{"compound": "La2PtGe3", "space_group": "Pmm2", "system": "Ba substituting for La (next to 10 Ge and 2 Pt), 1 in 8", "method": "r²SCAN", "substitutional energy [eV]": 1.01}